r2SCAN with HSE06 band edges predicts that interstitial N in wurtzite GaN (space group P63mc) has a ZPL for capture of a valence-band hole (initial charge state 0) of 2.00 eV, a Franck–Condon relaxation energy on hole trapping by the 0 charge state of 1.02 eV, an average vibrational quantum for hole capture by a center of charge 0 of 84 meV, a classical hole capture barrier from the configuration coordinate diagram (initial charge 0) of 0.24 eV, a photoluminescence peak energy for radiative recombination of a valence-band hole with the defect in charge state 0 of 0.98 eV and a luminescence band width at room temperature for capture of a hole by the defect with charge 0 of 0.71 eV.
r2SCAN+rVV10 with HSE06 band edges gives O on P's site in K4BeP2 (space group R-3m) a ZPL for capture of a valence-band hole (initial charge state 0) of 1.53 eV, a Franck–Condon relaxation energy on hole trapping by the 0 charge state of 0.64 eV, a photoluminescence peak energy for radiative recombination of a valence-band hole with the defect in charge state 0 of 0.89 eV and a luminescence band width at room temperature for capture of a hole by the defect with charge 0 of 0.44 eV.
r2SCAN gives a neutral Bi vacancy in monoclinic LaBiO$_{4}$ (space group #14) (Bi-rich) an E$_{f}$ of 7.16 eV.
r2SCAN with HSE06 band edges predicts that O on the P site in beta-zinc diphosphide (site 4e at 0.08 0.74 0.89) has a ZPL for capture of a valence-band hole (initial charge state -1) of 1.00 eV, a Franck–Condon relaxation energy on hole trapping by the -1 charge state of 0.33 eV, an average vibrational quantum for hole capture by a center of charge -1 of 23 meV, a HR factor S, lower limit (h⁺ capture, charge state -1) of 14.6, a classical hole capture barrier from the configuration coordinate diagram (initial charge -1) of 0.33 eV and a photoluminescence peak energy for radiative recombination of a valence-band hole with the defect in charge state -1 of 0.67 eV.
r2SCAN predicts that the (010) face of orthorhombic PdAu$_{4}$In$_{2}$ (space group #65) (PdIn$_{2}$-terminated, with 4 Au beneath) has a vacuum work function of 4.22 eV.
r2SCAN predicts that the (010) surface of Sc3Fe2Si3 (space group Cmcm) (ending in 2 Sc over 2 Si) has an out-of-plane displacement of outer scandium atoms (positive away from the slab centre) of -0.15 Å.
r2SCAN gives the (10$\bar{1}$1) face of hexagonal LaPd$_{2}$Ga$_{3}$ (space group #191) (Pd-terminated, with Ga beneath) a vacuum work function of 4.30 eV.
HSE06 gives interstitial H next to interstitial H in wurtzite AlN (space group P63mc) an E$_{bind}$ for Fermi level at the valence band maximum (positive = bound) of -0.28 eV, an E$_{bind}$ for Fermi level in the middle of the gap (positive = bound) of 0.73 eV, an E$_{bind}$ for Fermi level at the conduction band minimum (positive = bound) of -0.36 eV and an E$_{bind}$ for neutral defects (positive = bound) of 3.28 eV.
r2SCAN+U predicts that the (100) face of cubic TiV$_{2}$O$_{4}$ (space group #227) (terminated by half a plane of V$_{2}$O$_{4}$, with Ti beneath, from the bulk band edges) has a VBM depth below vacuum of 4.56 eV.
r2SCAN+rVV10 with HSE06 band edges gives interstitial N in Sr3BiN (space group Pm-3m) a ZPL for capture of a valence-band hole (initial charge state 0) of 0.51 eV, a Franck–Condon relaxation energy on hole trapping by the 0 charge state of 0.44 eV, an average vibrational quantum for hole capture by a center of charge 0 of 99 meV and a classical hole capture barrier from the configuration coordinate diagram (initial charge 0) of 0.00 eV.
r2SCAN with HSE06 band edges predicts that Sb on Sn's site in Al4SnO7 (space group Pmn21) (remark: further charges may be stable) has an E(1+/0) - E$_{VBM}$ of 3.09 eV, an E$_{CBM}$ - E(1+/0) of 1.58 eV, an E(0/1−) - E$_{VBM}$ of 3.75 eV and an E$_{CBM}$ - E(0/1−) of 0.92 eV.
HSE06 predicts that Ho on the Ag site in cubic Ag$_{3}$NbS$_{4}$ (space group #215) (remark: 4f levels left out) has an E(2+/1+) - E$_{VBM}$ of 0.26 eV, an E$_{CBM}$ - E(2+/1+) of 2.30 eV, an E(1+/0) - E$_{VBM}$ of 0.93 eV and an E$_{CBM}$ - E(1+/0) of 1.63 eV.
r2SCAN with HSE06 band edges predicts that Gd on the Hf site in ferroelectric orthorhombic hafnia has a non-4f unpaired-electron count for net charge +1 of 0.00, a non-4f unpaired-electron count for net charge 0 of 1 and a non-4f unpaired-electron count for net charge -1 of 0.00.
r2SCAN gives a neutral P vacancy in tetragonal MgCdSi$_{2}$P$_{4}$ (space group #82) (P-rich) an unrelaxed formation energy E$_{f}$ of 3.45 eV and a Δμ$_{tot}$ of 1 Bohr magnetons.
r2SCAN+U predicts that the (01$\bar{1}$) face of triclinic Fe$_{5}$(PO$_{4}$)$_{4}$ (space group #2) (FeO-terminated, with O beneath) has a magnetization integrated within the sphere around each topmost Fe atom of 3.25 Bohr magnetons.
HSE06 gives an O vacancy in monoclinic Dy$_{2}$OS$_{2}$ (space group #14) (remark: further charges may be stable; 4f levels left out) an E(2+/1+) - E$_{VBM}$ of 1.78 eV, an E$_{CBM}$ - E(2+/1+) of 1.76 eV, an E(1+/0) - E$_{VBM}$ of 2.58 eV and an E$_{CBM}$ - E(1+/0) of 0.96 eV.